Calculated properties

DFT-HSE06 run on tetragonal SrTiO3 in I4/mcm, Zn on Ti's site, charge -1, spin 1/2, about C1 symmetry, nucleus: Sr with 12 O at 2.51 to 2.97 Å, 2.51 Å from the atom with the most spin (remark: this charge is never the stable one; some of the distortion may be the host's own; the isotropic part lacks core polarization) finished: principal HFCC A(⁸⁷Sr), smallest in magnitude = 4.13 MHz, intermediate-magnitude principal value of the ⁸⁷Sr hyperfine tensor = 4.98 MHz, largest-magnitude principal value of the ⁸⁷Sr hyperfine tensor = 5.37 MHz